Li5Hg2Bi (P4/mmm) by r²SCAN+rVV10, from the optical spectrum → free-carrier plasma frequency ω$_p$ 5.50 eV
PtRb$_2$ICl$_3$ (Amm2) by PBEsol, with the gap widened to HSE06's → high-frequency dielectric constant with the band gap corrected to the HSE06 value 2.8, static dielectric constant with the band gap corrected to the HSE06 value 5.3